First-principles data

| formula | space group | system | method | remark | result |
|---|---|---|---|---|---|
| zinc-blende indium monophosphide | - | Au_{In} defect, charge +1, spin 3/2, about Td symmetry, nucleus: P with 4 In at 2.56 Å, 10.54 Å from the atom with the most spin, mean of 12 alike | HSE06 | the ground state is unsure | net spin on the atom (in its Voronoi cell) 0.010 electrons; net p spin on the atom (in its PAW sphere) 0.006 electrons |
| amorphous oxide with a metal composition of In:Ga:Zn = 3:1:1 | - | O atom (bonded to 2 In and 1 Ga at 1.81 to 2.10 Å), defect-free, quenched sample 8 | r2SCAN | such values missed their lab check; a learned potential made the glass | quadrupole coupling C_Q of ¹⁷O 6.15 MHz; field-gradient asymmetry η 0.26 |
| the aqueous cleavage of the Si-H bond of Si-H on the dimer of a nine-atom cage cut from Si(100) and capped with H (a cluster model of silicon) by HF with H3O⁺ | - | 3 further explicit waters, etchant at 1 mol/L, its parts already together, direct path with no adduct | r2SCAN-D4/SMD//B3LYP-D4 | this method missed its lab check | Gibbs energy of the reactant complex relative to the separated reactants (25 °C) 29.6 kJ/mol; Gibbs energy of the transition state relative to the separated reactants (Si-F forms, Si-H breaks and H transfer, 25 °C) 124.4 kJ/mol |
| amorphous oxide with a metal composition of In:Ga:Zn = 2:1:3 | - | O atom (of a hydroxyl; neighbours Zn at 2.06 Å (which has 4 O), In at 2.08 Å (5 O), Zn at 2.26 Å (5 O); H at 1.039 Å; 1.04 Å from the defect) at an O vacancy holding two H (charge +2; as one H on metal and a hydroxyl; the missing O was bonded to 3 In and 1 Zn; nearest metals In at 2.0 Å, Zn at 2.3 Å, In at 2.4 Å, In at 2.8 Å and Zn at 2.8 Å) | HSE06 ΔSCF on r2SCAN geometries | a learned potential made the glass; without the cell's charged background, about 0.2 eV higher per unit of positive charge | core-level O 1s binding-energy shift (relative to its element's mean in the defect-free film) 1.11 eV |
| deposition of one formula unit of solid WSi2 from one WOF4(g) and 5 SiH2Cl2(g), releasing 2 SiF2(g), SiO(g) and 10 HCl(g) | - | - | CCSD(T) with measured sublimation enthalpies and rev-vdW-DF2's formation energy of the solid | - | reaction enthalpy at 298 K 6.88 eV |
| fluorinated m-ZrO2(-111) with 18.0 F/nm² | - | ligand transfer F* + HBr → Br* + HF, which hands Br to a top Zr atom (originally bonded to 5 F and 3 O), 1.33 nm² cell | rev-vdW-DF2//r2SCAN+rVV10 | not checked against measurements; the starting site has a lower form; the surface is metastable, as it has a lower form | energy of the most strongly bound state found (relative to the separated reactants) -0.27 eV |
| Zr(NEtMe)4 adsorbed on 4H-SiC(0001), with one H on each top Si atom | - | coverage 0.64 per nm², intact | RPBE-D3//r2SCAN+rVV10 | not checked against measurements | adsorption energy (negative if bound) -0.64 eV |
| SiO2 (amorphous, surface OH: 4.1 nm⁻²) | - | band of the Si-O stretch of O bonded to Hf and Si (mixed with the motion of the slab's own bonds; the lower in wavenumber of 2 such; one mode per cell) at the reacting site before the step O-H* + (O)2Hf(C5H5)(NMe2)* → (O)3Hf(C5H5)* + HNMe2 (earlier: HfCp(NMe2)3 binds at O-H and loses NMe2 as HNMe2, then the grafted group loses NMe2 as HNMe2 to another O-H), 1.5 nm² cell | PBEsol | not checked against measurements; one small patch, and a learned potential made the glass; rough, from few k-points | infrared intensity (per cell, summed over both in-plane directions) 1500 km/mol |
| the intermediate in the aqueous cleavage of the Si-Br bond of Si(SiH3)3-Br (a cluster model of silicon after a halogen's etch) by F⁻ | - | 4 further explicit waters, etchant at 1 mol/L, associative path; at this point: adduct | ωB97M-V/SMD//B3LYP-D4 | - | Si-Br Wiberg bond order (bond to the leaving group) 0.23; intrinsic atomic orbital charge on the central Si 0.46 e; intrinsic atomic orbital charge on the leaving Br -0.71 e; Si-F Wiberg bond order (new bond) 0.48 |
| zinc-blende ZnSe | F-43m | Ge on Zn's site, net spin 1 μB at charge +1 and 0 μB at charge 0 | r2SCAN | such values missed their lab check | relaxation energy (charge +1, from the geometry of charge 0) 0.37 eV; Huang Rhys factor (charge +1, from the geometry of charge 0) 18; effective phonon energy (charge +1, along the +1/0 configuration coordinate) 19 meV; relaxation energy (charge 0, from the geometry of charge +1) 0.40 eV; Huang Rhys factor (charge 0, from the geometry of charge +1) 20; effective phonon energy (charge 0, along the +1/0 configuration coordinate) 19 meV |
| amorphous In-Ga oxide (In:Ga = 1:5) | - | O atom (bonded to 3 Ga; 3.73 Å from the defect) at an O vacancy holding one H (charge +1; as H on metal; the missing O was bonded to 1 In and 2 Ga; nearest metals Ga at 1.9 Å, Ga at 2.1 Å, In at 2.2 Å, Ga at 3.6 Å and Ga at 3.6 Å) | HSE06 on r2SCAN geometries | such values missed their lab check; a learned potential made the glass | quadrupole coupling C_Q of ¹⁷O 5.52 MHz |
| pre-reactive complex of the gas-phase protonolysis reaction Mo(N(CH3)2)4 + HCOOH -> Mo(N(CH3)2)3(HCOO) + HN(CH3)2 | - | singlet | ωB97M-V//ωB97X-D3(BJ) | not checked against measurements | enthalpy at 298 K relative to the separated reactants -39.6 kJ/mol |
| clean Si(001)-2×1 | - | band of the Ge-H stretch of GeH bonded to three Si (one mode per cell) at the reacting site after the step H2O(g) → OH* + H* (at neighbouring atoms of two dimers in one row (bare Ge and bare Ge)), 2.4 nm² cell | rev-vdW-DF2 | not checked against measurements; the product may have lower forms | infrared intensity (per cell, field normal to the surface) 17 km/mol |
| monoclinic hafnium(IV) oxide | P21/c | F_{O}-In_{Hf} associate, charge -2, on the O site with 3 Hf at 2.04 to 2.14 Å, atom: F with 3 Hf at 2.09 to 2.51 Å and 5 O at 2.25 to 2.54 Å, part of the defect | PBEsol ΔSCF on r2SCAN geometries | such values missed their lab check, which had only other elements | core-level F 1s binding-energy shift (relative to F on O's site at charge +1) -2.22 eV |
| (111)-oriented bixbyite-phase In2O3 with HBr adsorbed on its previously bare surface at an areal density of 6.8 nm⁻² | - | reaction HBr(g) → HBr(surface, split or whole), 1.78 nm² cell | RPBE//r2SCAN+rVV10 | not checked against measurements; a rebuilt layer, which a real surface needn't reach | mean reaction energy (from 5.1 per nm² up to this coverage) -0.79 eV |
| Hf0.5Zr0.5O2, tetragonal, S.G. P42/nmc | - | clamped to the polar phase's (101) plane at -3% biaxial strain, in its own lowest orientation, one quasi-random Hf16Zr16O64 cell | LDA | the same calculation in r2SCAN+rVV10 missed its lab check | energy relative to the polar Pca21 film 31.1 meV per formula unit |
| unmodified TiC (100) surface | - | ordered monolayer of the thiol C4H10S (R-SH → RS* + ½ H2, R = butyl), 5.36 molecules per nm², 1 per cell | rev-vdW-DF2 | this kind of calculation missed its lab check; such changes were mostly too negative | change in work function on coating -2.12 eV |
| fluorinated α-Al2O3(0001), with 10.2 F per nm² | - | ligand transfer F* + Ga(NMe2)3 → NMe2* + GaF(NMe2)2, which hands NMe2 to a top Al atom (originally bonded to 2 O and 2 F), 1.37 nm² cell | r2SCAN+rVV10 | not checked against measurements; the starting site has a lower form | adsorption energy before reaction (negative if bound) -2.39 eV; reaction energy (from the separated reactants to the separated products) 0.08 eV; reaction energy (from the separated reactants to the adsorbed products, before desorption) -1.87 eV; desorption energy of the gaseous product 1.95 eV |
| TiSi | Pnma | interstitial Mn | r2SCAN | not checked against measurements | solution energy (against bulk Mn) 3.20 eV |
| the reaction MoHCp(CO)3* → MoH(CO)3* + (Cp)* on Mo(110) precovered with 1.7 (Cp) per nm² | - | 1.75 nm² cell | RPBE//rev-vdW-DF2 | an adsorbed state may be short-lived; it may split as it lands; only an estimate, as no saddle converged | activation barrier from the adsorbed reactant 3.44 eV |
| HI on the (0001) face of ruthenium precovered by 1,3-cyclohexadiene at 1.9 per nm² | - | 1.59 nm² cell, chd: 1,3-cyclohexadiene | rev-vdW-DF2 | this method missed its lab check on clean surfaces; an adsorbed state may be short-lived; the clean surface's cell may differ in width | change in adsorption energy from the clean surface (positive if weaker) 0.07 eV |
| (110) ZnF2 with one additional ZnF2 unit | - | ligand transfer F* + Sn(acac)2 → acac* + SnF(acac), which hands acac to the added Zn atom (originally bonded to 5 F), 1.65 nm² cell | r2SCAN+rVV10 | the saddle covers only a later part of the step | zero-point correction to the activation barrier (from the start of the path) -0.01 eV; zero-point correction to the transition-state energy (relative to the separated reactants) -0.01 eV |
| near-interface Ga dangling bond (three N neighbours) with an extra S, SiO2 on polar-face GaN | - | 0.7 Å into the GaN from interface 1, the Ga face, (0001), of GaN against SiO2 | TASK | one site in one model; one charge is only metastable; a lower structure may be missing; the passivant also bonds to other atoms; the passivant doesn't stay bonded at the defect; the defect moves or rebonds away from this site; includes a wider rearrangement of the stack; its rebonding leaves an atom further out short of a bond; its depth differs with its charge; the same calculation in HSE06 missed its lab check | transition level above valence band of GaN (+4/+3) -2.75 eV |
| gaseous SbCl2(OiPr) | - | name: dichloro(isopropoxo)antimony | ωB97X-D3(BJ) | - | Sb-Cl distance (center to ligand) 2.339 Å; Sb-O distance 1.912 Å; Cl-Sb-Cl angle 95 degrees; Cl-Sb-O angle 98 degrees |